Computed values

| formula | space group | system | method | remark | pair binding energy (positive when binding is favorable) [eV] |
|---|---|---|---|---|---|
| Ru (elemental ruthenium) | P63/mmc | Ti-S pair (Ti on Ru's site and S on Ru's site), 96-site supercell, 3.75 Å apart, on lattice sites 4.27 Å apart, sharing 3 host neighbours | RPBE on rescaled r2SCAN geometries | the same calculation in r2SCAN missed its lab check on indium's pairs in Cu and Ag | -0.008 |
| Al (aluminium) | Fm-3m | Ti-F pair (Ti on Al's site and F off-centre on a vacant Al site), 108-site supercell, 3.61 Å apart, on lattice sites 4.88 Å apart, sharing 2 host neighbours, F beside 3 Al | RPBE on rescaled r2SCAN geometries | the same calculation in r2SCAN missed its lab check on indium's pairs in Cu and Ag; may include binding to the vacancy beside F; the interaction reaches far, so further shells and periodic images may matter; may not be converged with the k-mesh | 0.049 |